First-principles data

| Compound | System | Method | Remark | Result |
|---|---|---|---|---|
| antipolar orthorhombic (Pbca) ZrO$_{2}$ doped with 6.25 cat.% Al, charge-compensated by oxygen vacancies on 1.56% of the O sites | clamped to the polar phase's (001) plane at 0% biaxial strain, in its own lowest orientation, one quasi-random Zr30Al2O63 cell | r2SCAN+rVV10 | - | mean Bader charge of Al 2.59 e; mean Bader charge of Zr 2.69 e; mean Bader charge of O -1.36 e |
| clean (0001) facet of Ru | reaction [C4H11O3P]* + Ru(dmbd)(CO)3 → [C4H11O3P]Ru(dmbd)(CO)2* + CO (Ru(dmbd)(CO)3 = tricarbonyl(2,3-dimethylbutadiene)ruthenium) at a full inhibitor layer of butylphosphonic acid (bound by BuPO3H2 → PC4H10O3* + ½ H2; 5.7 per nm²), less one molecule per cell,, 1.57 nm² cell | r2SCAN+rVV10 | not checked against measurements; a higher saddle may lie on the way; a spectator ligand has slipped on or left its metal; the reference layer relaxed to a lower form | transition-state energy (relative to the separated reactants) 2.40 eV; activation barrier (from the adsorbed state) 2.84 eV |